ordered InSe₀.₂₅S₀.₇₅, sheet by vdW-DF-C09 (remark: doubtful: the cell and its end members may not have kept one structure) => ΔE_mix vs. isostructural 2D InSe and 2D InS 2.701 meV per atom